Calculated properties

At the DFT (r2SCAN) level, a disordered solid solution of Co2Fe0.75Mn0.25Al in Fm-3m shows a site-averaged size of the atomic-sphere spin moment on cobalt of 1.21 Bohr magnetons, a site-averaged size of the atomic-sphere spin moment on iron of 2.90 Bohr magnetons, a site-averaged size of the atomic-sphere spin moment on manganese of 3.08 Bohr magnetons and a site-averaged size of the atomic-sphere spin moment on aluminum of 0.10 Bohr magnetons.
At the r2SCAN+U level, a disordered solid solution of SrRu0.25V0.75O3 in Pm-3m shows a site-averaged size of the atomic-sphere spin moment on vanadium of 0.71 Bohr magnetons and a site-averaged size of the atomic-sphere spin moment on ruthenium of 0.86 Bohr magnetons.
According to r2SCAN+U, a disordered solid solution of MgAl0.75V1.25O4 in I4_1/a has a site-averaged size of the atomic-sphere spin moment on vanadium of 1.51 Bohr magnetons.
According to DFT (r2SCAN), a disordered solid solution of Sr2Cu0.5Pd0.5O3 in Immm has a site-averaged size of the atomic-sphere spin moment on copper of 0.49 Bohr magnetons.
At the DFT (r2SCAN) level, a disordered solid solution of Cu2Hg0.75Mn0.25SnS4 in I-42m shows a site-averaged size of the atomic-sphere spin moment on manganese of 4.18 Bohr magnetons.
According to DFT (r2SCAN), a disordered solid solution of V0.375Hf0.625O2 in P2_1/c has a site-averaged size of the atomic-sphere spin moment on vanadium of 0.79 Bohr magnetons.
According to DFT (r2SCAN), a disordered solid solution of CuMo0.875W0.125O4 in P-1 has a site-averaged size of the atomic-sphere spin moment on copper of 0.66 Bohr magnetons.
At the DFT (r2SCAN) level, a random alloy of LaSc0.25Pd0.75O3 in Pnma shows a site-averaged size of the atomic-sphere spin moment on palladium of 0.16 Bohr magnetons.
According to r2SCAN+U, a disordered solid solution of Sn0.25Ni0.75O in P1 (remark: The cell didn't keep the structure that is given, since its atoms moved up to 2.6 Å from their sites and it was strained by 18%, so its values are those of a distorted form) has a site-averaged size of the atomic-sphere spin moment on nickel of 1.58 Bohr magnetons.
According to r2SCAN+rVV10, a disordered solid solution of V0.133Hg0.867Se in F-43m has a site-averaged size of the atomic-sphere spin moment on vanadium of 2.21 Bohr magnetons.
At the DFT (r2SCAN) level, a disordered solid solution of V0.062Ga0.938N in P6_3mc shows a site-averaged size of the atomic-sphere spin moment on vanadium of 1.47 Bohr magnetons.
According to DFT (r2SCAN), a disordered solid solution of La0.25Gd1.75CuO4 in I4/mmm has a site-averaged size of the atomic-sphere spin moment on gadolinium of 6.84 Bohr magnetons and a site-averaged size of the atomic-sphere spin moment on copper of 0.49 Bohr magnetons.
According to r2SCAN+U, a disordered solid solution of YMn0.75Ti0.25O3 in Pnma has a site-averaged size of the atomic-sphere spin moment on manganese of 3.64 Bohr magnetons and a site-averaged size of the atomic-sphere spin moment on titanium of 0.06 Bohr magnetons.
According to DFT (r2SCAN), a disordered solid solution of Co0.508Ir0.492 in Fm-3m has a site-averaged size of the atomic-sphere spin moment on cobalt of 2.02 Bohr magnetons and a site-averaged size of the atomic-sphere spin moment on iridium of 0.32 Bohr magnetons.
According to r2SCAN+U, a random alloy of Ni0.625Cu0.375WO4 in P2/c has a site-averaged size of the atomic-sphere spin moment on nickel of 1.70 Bohr magnetons and a site-averaged size of the atomic-sphere spin moment on copper of 0.70 Bohr magnetons.
At the r2SCAN+rVV10 level, a random alloy of Mo0.75Cr0.25Te2 in P63/mmc shows a site-averaged size of the atomic-sphere spin moment on molybdenum of 0.39 Bohr magnetons, a site-averaged size of the atomic-sphere spin moment on chromium of 2.46 Bohr magnetons and a site-averaged size of the atomic-sphere spin moment on tellurium of 0.05 Bohr magnetons.